{"compound": "BaSrCu2Sn4 intermetallic", "space_group": "#38", "method": "r²SCAN", "enthalpy of formation [eV atom⁻¹]": -0.5}
{"compound": "Cr2Pd8Ge", "space_group": "Immm", "method": "r²SCAN", "enthalpy of formation [eV atom⁻¹]": -0.2}
{"compound": "ThCr2Si2-type SrCo2Si2", "space_group": "#139", "method": "r²SCAN", "enthalpy of formation [eV atom⁻¹]": -0.5}
{"compound": "Sr2CuCl6", "space_group": "P21/c", "method": "r2SCAN+U+rVV10", "enthalpy of formation [eV atom⁻¹]": -2.2}
{"compound": "zirconium aluminum oxide (Zr10Al6O)", "space_group": "#162", "method": "r²SCAN", "enthalpy of formation [eV atom⁻¹]": -0.7}
{"compound": "V3Cr2", "space_group": "I4/mmm", "method": "r²SCAN", "enthalpy of formation [eV atom⁻¹]": 0.0}
{"compound": "La2NTe", "space_group": "#66", "method": "r2SCAN+rVV10", "enthalpy of formation [eV atom⁻¹]": -1.7}
{"compound": "DySI", "space_group": "#59", "method": "r2SCAN+rVV10", "enthalpy of formation [eV atom⁻¹]": -2.1}
{"compound": "HfAu2Zn intermetallic", "space_group": "#225", "method": "r²SCAN", "enthalpy of formation [eV atom⁻¹]": -0.5}
{"compound": "VPd6Zn5", "space_group": "Cmmm", "method": "r²SCAN", "enthalpy of formation [eV atom⁻¹]": -0.5}
{"compound": "La2YMg9 intermetallic", "space_group": "#166", "method": "r²SCAN", "enthalpy of formation [eV atom⁻¹]": -0.1}
{"compound": "C4H5N9Zn", "space_group": "#14", "method": "r2SCAN+rVV10", "enthalpy of formation [eV atom⁻¹]": 0.0}
{"compound": "sodium lithium cadmium bromide (NaLiCdBr4)", "space_group": "#74", "method": "r2SCAN+rVV10", "enthalpy of formation [eV atom⁻¹]": -1.4}
{"compound": "BaCu4TiO(PO4)4", "space_group": "#90", "method": "r2SCAN+U", "enthalpy of formation [eV atom⁻¹]": -2.3}
{"compound": "MgZrCoRh intermetallic", "space_group": "#216", "method": "r²SCAN", "enthalpy of formation [eV atom⁻¹]": -0.5}
{"compound": "vaterite CaCO3", "space_group": "C2/c", "method": "r²SCAN", "enthalpy of formation [eV atom⁻¹]": -2.4, "experiment": "CaCO3 (limestone (calcite), R-3c): formation enthalpy = -1206.9 kJ/mol (298.15 K)"}